Computed values

rev-vdW-DF2 predicts that the band of the C-C stretch of CH bonded to two C and Ru (mixed with the bend of CH bonded to two C and Ru; the higher in wavenumber of 2 such; 2 modes per cell) at the reacting site after the step O-H* + RuCp2 → O-Ru(C5H5)* + CpH on α-cristobalite SiO2(101) slab bearing 4.9 single silanols (≡Si-OH) per square nanometer of surface (slab model with a cell area of 1.6 nm²) (remark: not checked against measurements; the product may have lower forms) has an infrared intensity I⊥ (per cell, field perpendicular to the surface plane) of 0.7 km/mol.